According to GGA-PBEsol, rhombohedral ordered In<sub>0.6</sub>Sc<sub>0.4</sub>N (R-3m, No. 166) has a bulk modulus of 189 GPa.